Computed values

compound, space group, case, functional, remark, result
Al5CuFe4, P4/mmm, -, rMS-RPBEl, doubtful: it includes the strain energy of another functional's geometry, heat of formation -0.29 eV/atom
Ba2BrGaO3, P4/nmm, on the lattice of Ba2InO3Br, MS1, -, theoretical minimum direct band gap 1.804 eV
Ag2CuSn, Fm-3m, -, PBEsol, -, mean atomic volume 17.0 Å³ per atom
Ag5Ti, P4/mmm, -, r²SCAN, -, power reflection coefficient at 589 nm 64.54 %; refractive index n (λ = 589 nm) 1.798; absorption index k at 589 nm 3.528; refractive index n (λ = 193 nm) 1.082; absorption index k at 193 nm 1.563
AlAs3Ga3P, P3m1, +2% biaxial strain in the (10-10) plane, r2SCAN+D3(BJ), -, theoretical band gap Eg 1.13 eV
Al4Ta2Zr, I4/mmm, -, PBEsol, -, heat of formation -0.36 eV/atom
Ag5Co, P4/mmm, -, MACE-MPA-0 (machine-learned potential), -, elastic constant C44 44.23 GPa; isotropic Poisson ratio (VRH) 0.348; longitudinal sound velocity vl (polycrystalline) 3.700 km s⁻¹; transverse sound velocity vt of the polycrystalline aggregate 1.787 km s⁻¹; elastic Debye temperature θD 233.0 K
NiO4Sr2, I4/mmm, spins ferromagnetic, v2-sregTM, -, magnetic moment per atom 0.06 μB/atom